Simulation summary

crystal & case & functional & remark & result \\
\hline
a-InGaO (In:Ga = 3:1) & In atom (bonded to 6 O; 3.50 Å from the defect) (the higher in coupling of 2 such) at an O vacancy holding two H (charge +2; as one H on metal and a hydroxyl; the missing O was bonded to 1 In and 2 Ga; nearest metals Ga at 1.7 Å, Ga at 2.2 Å, In at 2.4 Å, In at 3.2 Å and Ga at 3.4 Å) & HSE06 on r²SCAN geometries & such values missed their lab check, which had only other elements; a learned potential made the glass; includes a lasting rearrangement of the glass & QCC C_Q for In-115 254 MHz \\
amorphous In-Ga-Zn oxide (In:Ga:Zn = 3:1:1) & In atom (bonded to 5 O at 2.10 to 2.20 Å), defect-free, quenched sample 3 & LAK on r²SCAN geometries & such values missed their lab check, which had only other elements; a learned potential made the glass & QCC C_Q for In-115 330 MHz \\
InGaZnO$_4$ quenched into the amorphous state at 270 K ps⁻¹ & In atom (bonded to 6 O; 3.21 Å from the defect) at interstitial H (charge +1; as a hydroxyl; nearest metals In at 2.4 Å, In at 2.6 Å, Zn at 2.8 Å, Zn at 2.8 Å and Ga at 2.8 Å) & HSE06 on r²SCAN geometries & such values missed their lab check, which had only other elements; a learned potential made the glass & QCC C_Q for In-115 280 MHz \\
a-In–Ga–Zn–O with cation ratio In:Ga:Zn = 2:1:2 & In atom (neighbours O at 2.04, 2.06, 2.16 and 2.27 Å; H at 1.80 Å; nearest metal Zn at 2.78 Å; 1.8 Å from the defect) at interstitial H (charge -1; as H on metal; nearest metals In at 1.8 Å, Zn at 1.8 Å, In at 3.0 Å, Zn at 3.1 Å and Zn at 3.2 Å) & r²SCAN & such values missed their lab check, which had only other elements; a learned potential made the glass; usually not the lowest form at this charge & QCC C_Q for In-115 -183 MHz; quadrupolar asymmetry parameter η$_Q$ 0.60 \\
amorphous In-Ga-Zn oxide (In:Ga:Zn = 5:1:3) & In atom (bonded to 5 O at 2.04 to 2.16 Å), defect-free, quenched sample 2 & HSE06 on r²SCAN geometries & such values missed their lab check, which had only other elements; a learned potential made the glass & QCC C_Q for In-115 136 MHz \\
a-In–Ga–Zn–O with cation ratio In:Ga:Zn = 4:2:3 & In atom (bonded to 5 O; 3.92 Å from the defect) at an O vacancy (charge 0; the missing O was bonded to 2 In and 2 Zn; nearest metals In at 2.1 Å, Zn at 2.1 Å, Zn at 2.6 Å, In at 3.2 Å and In at 3.5 Å) & LAK on r²SCAN geometries & such values missed their lab check, which had only other elements; a learned potential made the glass; it may ionize in a larger cell; includes a lasting rearrangement of the glass & QCC C_Q for In-115 193 MHz \\
a-In–Ga–Zn–O with cation ratio In:Ga:Zn = 10:1:1 & In atom (neighbours O at 2.08, 2.14, 2.26 and 2.26 Å; H at 1.76 Å; nearest metal In at 3.26 Å; 1.76 Å from the defect) at interstitial H (charge -1; as H on metal; nearest metals In at 1.8 Å, In at 2.1 Å, Ga at 2.9 Å, In at 3.6 Å and In at 3.7 Å) & LAK on r²SCAN geometries & such values missed their lab check, which had only other elements; a learned potential made the glass; usually not the lowest form at this charge & QCC C_Q for In-115 -379 MHz; quadrupolar asymmetry parameter η$_Q$ 0.64 \\
amorphous-phase In$_2$O$_3$ & In atom (bonded to 4 O at 2.05 to 2.12 Å), defect-free, quenched sample 1 & r²SCAN with semicore states & such values missed their lab check, which had only other elements; a learned potential made the glass & QCC C_Q for In-115 207 MHz \\
a-In–Ga–Zn–O with cation ratio In:Ga:Zn = 4:1:1 & In atom (bonded to 5 O; 3.78 Å from the defect) at an O vacancy holding one H (charge +1; as H on metal; the missing O was bonded to 3 In and 1 Ga; nearest metals In at 2.2 Å, In at 2.3 Å, Zn at 2.8 Å, In at 2.8 Å and Ga at 3.3 Å) & HSE06 on r²SCAN geometries & such values missed their lab check, which had only other elements; a learned potential made the glass & QCC C_Q for In-115 -165 MHz \\
amorphous In-Ga-Zn oxide (In:Ga:Zn = 2:3:1) & In atom (bonded to 5 O and 1 H; to 6 O without the defect; 1.92 Å from the defect) at an O vacancy holding two H (charge +2; as one H on metal and a hydroxyl; the missing O was bonded to 2 In, 1 Ga and 1 Zn; nearest metals Ga at 1.8 Å, In at 2.2 Å, Zn at 2.5 Å, In at 2.5 Å and In at 3.6 Å) & r²SCAN & such values missed their lab check, which had only other elements; a learned potential made the glass; the sign means little, as η is near 1 & QCC C_Q for In-115 171 MHz; quadrupolar asymmetry parameter η$_Q$ 0.99 \\
a-In–Ga–Zn–O with cation ratio In:Ga:Zn = 3:2:1 & In atom (bonded to 5 O at 2.07 to 2.18 Å) (the higher in coupling of 2 such), defect-free, quenched sample 1 & r²SCAN & such values missed their lab check, which had only other elements; a learned potential made the glass & QCC C_Q for In-115 324 MHz; quadrupolar asymmetry parameter η$_Q$ 0.38 \\
amorphous In-Ga oxide (In:Ga = 1:1) & In atom (bonded to 5 O at 2.08 to 2.21 Å), defect-free, quenched sample 4 & r²SCAN & such values missed their lab check, which had only other elements; a learned potential made the glass & QCC C_Q for In-115 167 MHz; quadrupolar asymmetry parameter η$_Q$ 0.57 \\